DFT results

- BaYCu2Ge2 (space group P-3m1): r2SCAN shortest Cu–Ge distance 2.51 Å, shortest Y–Cu distance 2.94 Å, shortest Ba–Ge distance 3.48 Å
- ScHfIrAu (space group P4mm): r2SCAN shortest Hf–Ir distance 2.79 Å, shortest Sc–Ir distance 2.85 Å, shortest Sc–Au distance 2.94 Å
- Rb$_{2}$PbSeS$_{2}$ (space group P$\bar{1}$): r2SCAN+rVV10 shortest Pb–S distance 2.43 Å, shortest Pb–Se distance 2.55 Å, shortest Rb–S distance 3.34 Å, shortest Rb–Se distance 3.36 Å
- PdAg$_{6}$Zn$_{10}$ (space group P$\bar{3}$1m): r2SCAN shortest Pd–Zn distance 2.61 Å, shortest Ag–Zn distance 2.62 Å, closest Zn–Zn contact distance 2.63 Å
- AgAu$_{7}$In$_{2}$Sn$_{2}$ (space group I4/mmm): r2SCAN shortest Au–In distance 2.68 Å, shortest Ag–Au distance 2.81 Å, closest Au–Au contact distance 2.81 Å, shortest Au–Sn distance 2.82 Å
- C12H22N2O3S (space group Pc): r2SCAN+rVV10 shortest H–N distance 1.01 Å, shortest C–H distance 1.08 Å, shortest C–N distance 1.36 Å, closest C–C contact distance 1.38 Å, shortest O–S distance 1.46 Å
- Ca8PdAu2 (space group C2/m): r2SCAN shortest Ca–Pd distance 2.80 Å, shortest Ca–Au distance 2.96 Å
- MnS$_{2}$ (space group P$\bar{3}$m1): r2SCAN+rVV10 shortest Mn–S distance 2.33 Å
- KHF (space group C2/m): r2SCAN+rVV10 closest H–H contact distance 0.75 Å, shortest H–F distance 2.31 Å, shortest K–F distance 2.59 Å
- Ca$_{2}$LaAgSe$_{4}$ (space group P2/m): r2SCAN+rVV10 shortest Ca–Se distance 2.93 Å, shortest Ag–Se distance 2.97 Å, shortest La–Se distance 2.97 Å
- Mg$_{4}$Ni$_{5}$Sb$_{4}$ (space group R3m): r2SCAN shortest Mg–Ni distance 2.53 Å, shortest Ni–Sb distance 2.56 Å
- RbSnAs (space group P63mc): r2SCAN+rVV10 shortest Sn–As distance 2.73 Å, shortest Rb–As distance 3.39 Å
- YbGeTeO6 (space group P312): r2SCAN shortest Ge–O distance 1.91 Å, shortest Te–O distance 1.97 Å, shortest Yb–O distance 2.36 Å
- Sc$_{5}$Pd$_{4}$Al (space group P4/mmm): r2SCAN shortest Sc–Pd distance 2.81 Å, shortest Sc–Al distance 2.94 Å
- AgAuBr4 (space group C2/c): r2SCAN+rVV10 shortest Au–Br distance 2.46 Å, shortest Ag–Br distance 2.79 Å
- Y4NiRh2 (space group R-3m): r2SCAN shortest Y–Rh distance 2.92 Å, shortest Y–Ni distance 2.93 Å